DFT results

RPBE predicts that Rh_2 on clean RuO2(110) (lowest-energy structure found, unreacted with the surface) (remark: the same calculation in r2SCAN+rVV10 missed its lab check; the intact adatom is only metastable; the slab's magnetism may be an artefact) has a cluster binding energy per atom vs. separated adatoms on the surface (positive = bound) of 0.46 eV and an adatom detachment energy (one atom, final state an isolated adatom) of 0.91 eV.

RPBE predicts that a 4-atom Au cluster on W(110), with half a layer of O in threefold hollows (2×1) (lowest form found, unreacted with the surface) (remark: the same calculation in r2SCAN+rVV10 missed its lab check; a larger cell may hold a lower, longer shape; a cluster changed between flat and heaped in this method; the flat form isn't level) has a cluster binding energy per atom vs. separated adatoms on the surface (positive = bound) of 0.01 eV, an adatom detachment energy (one atom, final state an isolated adatom) of -0.16 eV, an energy per atom relative to the bulk metal of 0.07 eV, a per-atom atomisation energy of the adsorbed cluster into gas-phase atoms, leaving the clean slab of 2.38 eV and an E_2 + E_2 − E_N (adsorbed clusters, N the total number of atoms) of -0.07 eV.

r2SCAN+rVV10 gives Co_5/Si(100)-p(2×2), clean, asymmetric dimers (lowest-energy structure found, unreacted with the surface) (remark: this method missed its lab check; an atom lies within the surface; the intact adatom is only metastable; rests on an intact structure that is metastable against reacting with the surface) a cluster binding energy per atom vs. separated adatoms on the surface (positive = bound) of 0.45 eV.

RPBE predicts that Ta_3 on clean ZrN(100) (lowest-energy structure found, unreacted with the surface) (remark: the same calculation in r2SCAN+rVV10 missed its lab check) has a cluster binding energy per atom vs. separated adatoms on the surface (positive = bound) of 1.23 eV, an adatom detachment energy (one atom, final state an isolated adatom) of 1.54 eV, an energy per atom relative to the bulk metal of 2.27 eV and a per-atom atomisation energy of the adsorbed cluster into gas-phase atoms, leaving the clean slab of 5.21 eV.

r2SCAN+rVV10 gives Fe 6-atom cluster supported on TiN(111) with a complete F layer occupying the next layer of N sites (lowest-energy structure found, unreacted with the surface) (remark: this method missed its lab check; a larger cell may hold a lower, longer shape; rests on an intact structure that is metastable against reacting with the surface; an idealized termination) a cluster binding energy per atom vs. separated adatoms on the surface (positive = bound) of 1.99 eV, an adatom detachment energy (one atom, final state an isolated adatom) of 3.22 eV, an energy per atom relative to the bulk metal of 2.31 eV, a per-atom atomisation energy of the adsorbed cluster into gas-phase atoms, leaving the clean slab of 2.57 eV, an E_4 + E_2 − E_N (adsorbed clusters, N the total number of atoms) of 4.83 eV and an E_3 + E_3 − E_N (adsorbed clusters, N the total number of atoms) of 5.25 eV.

rev-vdW-DF2 predicts that Mg_4/ML-MoSe2 (ML = monolayer) (lowest-energy structure found, unreacted with the surface) (remark: the same calculation in r2SCAN+rVV10 missed its lab check; a larger cell may hold a lower, longer shape) has a cluster binding energy per atom vs. separated adatoms on the surface (positive = bound) of 0.26 eV, an adatom detachment energy (one atom, final state an isolated adatom) of 0.32 eV, an energy per atom relative to the bulk metal of 0.75 eV, a per-atom atomisation energy of the adsorbed cluster into gas-phase atoms, leaving the clean slab of 0.62 eV and an E_2 + E_2 − E_N (adsorbed clusters, N the total number of atoms) of 0.53 eV.

HSE06+D3(BJ)//r2SCAN+rVV10 gives the Rh4 cluster on a (101)-oriented α-cristobalite SiO2 substrate with NH2 at an areal density of 4.9 nm⁻² (lowest-energy structure found, unreacted with the surface) (remark: the same calculation in r2SCAN+rVV10 missed its lab check; may include a change of the surface itself; rests on an intact structure that is metastable against reacting with the surface; the program warned about an electronic state; the surface is metastable, as it has a lower form) a cluster binding energy per atom vs. separated adatoms on the surface (positive = bound) of 0.45 eV, a per-atom atomisation energy of the adsorbed cluster into gas-phase atoms, leaving the clean slab of 2.45 eV and an E_2 + E_2 − E_N (adsorbed clusters, N the total number of atoms) of 0.18 eV.

rev-vdW-DF2 predicts that the Ru_2 cluster on H-terminated 4H-SiC(0001) (one H per top-layer Si atom) (most stable structure found, including reactions with the surface) (remark: the same calculation in r2SCAN+rVV10 missed its lab check; it reacts with the surface, and a lower structure may well be missing) has a cluster binding energy per atom vs. separated adatoms on the surface (positive = bound) of 0.53 eV.

HSE06+D3(BJ)//r2SCAN+rVV10 predicts that Au_2/1T-PtSe2 (monolayer) (lowest-energy structure found, unreacted with the surface) (remark: the same calculation in r2SCAN+rVV10 missed its lab check) has a cluster binding energy per atom vs. separated adatoms on the surface (positive = bound) of 0.50 eV, an adatom detachment energy (one atom, final state an isolated adatom) of 1.00 eV and a per-atom atomisation energy of the adsorbed cluster into gas-phase atoms, leaving the clean slab of 1.89 eV.

RPBE predicts that a 2-atom Zn cluster on Ir(111) (lowest form found, unreacted with the surface) (remark: the same calculation in r2SCAN+rVV10 missed its lab check) has a cluster binding energy per atom vs. separated adatoms on the surface (positive = bound) of -0.01 eV, an adatom detachment energy (one atom, final state an isolated adatom) of -0.01 eV, an energy per atom relative to the bulk metal of -0.43 eV and a per-atom atomisation energy of the adsorbed cluster into gas-phase atoms, leaving the clean slab of 1.17 eV.

GGA-PBEsol gives the In_2 cluster supported on bare rutile TiO2(110) (lowest-energy structure found, unreacted with the surface) (remark: the same calculation in r2SCAN+rVV10 missed its lab check; the program warned about an electronic state; depends on the slab's thickness) a cluster binding energy per atom vs. separated adatoms on the surface (positive = bound) of -0.19 eV, an adatom detachment energy (one atom, final state an isolated adatom) of -0.39 eV and a per-atom atomisation energy of the adsorbed cluster into gas-phase atoms, leaving the clean slab of 2.49 eV.

r2SCAN+rVV10 predicts that Re_3/ML-MoTe2 (ML = monolayer) (lowest-energy structure found, unreacted with the surface) (remark: this method missed its lab check; an atom lies within the surface; includes the cost of raising sunken adatoms to the surface; rests on an intact structure that is metastable against reacting with the surface) has a cluster binding energy per atom vs. separated adatoms on the surface (positive = bound) of -1.26 eV and an adatom detachment energy (one atom, final state an isolated adatom) of 0.09 eV.

RPBE predicts that W_4 on clean RuAl(110) (lowest-energy structure found, unreacted with the surface) (remark: the same calculation in r2SCAN+rVV10 missed its lab check) has a cluster binding energy per atom vs. separated adatoms on the surface (positive = bound) of 0.34 eV, an adatom detachment energy (one atom, final state an isolated adatom) of 0.63 eV, an energy per atom relative to the bulk metal of 1.61 eV, a per-atom atomisation energy of the adsorbed cluster into gas-phase atoms, leaving the clean slab of 6.05 eV and an E_2 + E_2 − E_N (adsorbed clusters, N the total number of atoms) of 0.58 eV.

RPBE gives a cluster of 2 silver atoms on the molybdenum (110) surface with half a monolayer of oxygen ordered (2×1) in threefold hollow sites (lowest-energy structure found, unreacted with the surface) (remark: the same calculation in r2SCAN+rVV10 missed its lab check; rests on an intact structure that is metastable against reacting with the surface) a cluster binding energy per atom vs. separated adatoms on the surface (positive = bound) of 0.09 eV, an adatom detachment energy (one atom, final state an isolated adatom) of 0.18 eV, an energy per atom relative to the bulk metal of 0.43 eV and a per-atom atomisation energy of the adsorbed cluster into gas-phase atoms, leaving the clean slab of 1.59 eV.

r2SCAN+rVV10 predicts that a 2-atom Ti cluster on bare β-Mo2N(001) (lowest form found, unreacted with the surface) (remark: this method missed its lab check; rests on an intact structure that is metastable against reacting with the surface; the slab's magnetism may be an artefact) has a cluster binding energy per atom vs. separated adatoms on the surface (positive = bound) of 0.20 eV and an adatom detachment energy (one atom, final state an isolated adatom) of 0.40 eV.

RPBE predicts that Mg_2 on clean NiAl(110) (lowest-energy structure found, unreacted with the surface) (remark: the same calculation in r2SCAN+rVV10 missed its lab check) has a cluster binding energy per atom vs. separated adatoms on the surface (positive = bound) of 0.01 eV, an adatom detachment energy (one atom, final state an isolated adatom) of 0.02 eV, an energy per atom relative to the bulk metal of -0.03 eV and a per-atom atomisation energy of the adsorbed cluster into gas-phase atoms, leaving the clean slab of 1.37 eV.